{"compound": "CuGa2LiSe4", "space_group": "I-4", "method": "vdW-DF", "Debye temperature from elastic constants [K]": 232.5}